First-principles data

Crystal  Symmetry  Functional  Shear modulus (Hill average) [GPa]  Young's modulus (Hill average) [GPa]  Elastic constant C11 [GPa]  Elastic constant C12 [GPa]  Elastic constant C13 [GPa]  Elastic constant C33 [GPa]
Co$_4$Pt$_5$Ni  No. 123  EAM (force field)  64.43  176.8  336.6  163.3  208.0  255.5